Formula, Space group, Method, Result
monoclinic Ti3Pd7, C2/m, r²SCAN, average atomic basin volume of titanium from Bader analysis 9.8 Å3; average atomic basin volume of palladium from Bader analysis 17.1 Å3
rhombohedral Rh3AgIn4, R-3m, r²SCAN, average atomic basin volume of rhodium from Bader analysis 18.7 Å3; average atomic basin volume of silver from Bader analysis 17.3 Å3; average atomic basin volume of indium from Bader analysis 15.9 Å3
Nb2Ni3Zn, Fmmm, r²SCAN, average atomic basin volume of niobium from Bader analysis 13.6 Å3; average atomic basin volume of nickel from Bader analysis 13.1 Å3; average atomic basin volume of zinc from Bader analysis 12.6 Å3
monoclinic YIr6B5, C2/m, r²SCAN, average atomic basin volume of yttrium from Bader analysis 14.0 Å3; average atomic basin volume of iridium from Bader analysis 17.5 Å3; average atomic basin volume of boron from Bader analysis 6.9 Å3
monoclinic C7H6N2S, P2_1/m, r2SCAN+rVV10, average atomic basin volume of carbon from Bader analysis 10.1 Å3; average atomic basin volume of hydrogen from Bader analysis 5.5 Å3; average atomic basin volume of nitrogen from Bader analysis 13.6 Å3; average atomic basin volume of sulfur from Bader analysis 31.6 Å3
Y3MgAgAu2Ga2, Amm2, r²SCAN, average atomic basin volume of yttrium from Bader analysis 16.0 Å3; average atomic basin volume of magnesium from Bader analysis 7.5 Å3; average atomic basin volume of silver from Bader analysis 28.3 Å3; average atomic basin volume of gold from Bader analysis 32.5 Å3; average atomic basin volume of gallium from Bader analysis 21.9 Å3
tetragonal NdPd2Si2, I4/mmm, r²SCAN, average atomic basin volume of neodymium from Bader analysis 18.8 Å3; average atomic basin volume of palladium from Bader analysis 18.9 Å3; average atomic basin volume of silicon from Bader analysis 15.9 Å3
orthorhombic LiCa2InGe2, Pnma, r²SCAN, average atomic basin volume of lithium from Bader analysis 3.9 Å3; average atomic basin volume of calcium from Bader analysis 14.8 Å3; average atomic basin volume of indium from Bader analysis 26.7 Å3; average atomic basin volume of germanium from Bader analysis 37.2 Å3
cubic K2NaInH6, Fm-3m, r²SCAN, average atomic basin volume of potassium from Bader analysis 21.1 Å3; average atomic basin volume of sodium from Bader analysis 9.4 Å3; average atomic basin volume of indium from Bader analysis 17.2 Å3; average atomic basin volume of hydrogen from Bader analysis 13.1 Å3
orthorhombic BaAuAl2, Cmcm, r²SCAN, average atomic basin volume of barium from Bader analysis 29.4 Å3; average atomic basin volume of gold from Bader analysis 37.5 Å3; average atomic basin volume of aluminum from Bader analysis 17.3 Å3
rhombohedral LiBaB9O15, R3c, r²SCAN, average atomic basin volume of lithium from Bader analysis 3.5 Å3; average atomic basin volume of barium from Bader analysis 25.1 Å3; average atomic basin volume of boron from Bader analysis 1.5 Å3; average atomic basin volume of oxygen from Bader analysis 16.5 Å3
orthorhombic SrNiSi, Pnma, r²SCAN, average atomic basin volume of strontium from Bader analysis 20.2 Å3; average atomic basin volume of nickel from Bader analysis 18.8 Å3; average atomic basin volume of silicon from Bader analysis 26.9 Å3
trigonal Ba6N3I2Cl, P-3m1, r2SCAN+rVV10, average atomic basin volume of barium from Bader analysis 27.9 Å3; average atomic basin volume of nitrogen from Bader analysis 22.1 Å3; average atomic basin volume of iodine from Bader analysis 45.8 Å3; average atomic basin volume of chlorine from Bader analysis 33.6 Å3
orthorhombic Y2Cu2O5, Pnma, r²SCAN, average atomic basin volume of yttrium from Bader analysis 12.3 Å3; average atomic basin volume of copper from Bader analysis 14.1 Å3; average atomic basin volume of oxygen from Bader analysis 14.2 Å3
trigonal AgRuTeO6, P-31c, r²SCAN, average atomic basin volume of silver from Bader analysis 17.5 Å3; average atomic basin volume of ruthenium from Bader analysis 10.2 Å3; average atomic basin volume of tellurium from Bader analysis 9.0 Å3; average atomic basin volume of oxygen from Bader analysis 13.3 Å3
tetragonal CaTaIr, P4/nmm, r²SCAN, average atomic basin volume of calcium from Bader analysis 15.9 Å3; average atomic basin volume of tantalum from Bader analysis 16.7 Å3; average atomic basin volume of iridium from Bader analysis 37.8 Å3